We ran DFT (PBEsol) on potassium lanthanum tetrafluoride [#174] and found that its net magnetization is 0.0 μB/atom.
When EuAg$_{23}$MgAl$_{7}$F$_{48}$ [#1] is calculated with r2SCAN meta-GGA (remark: the magnetic order is undecided), the net magnetization is 0.1 μB/atom.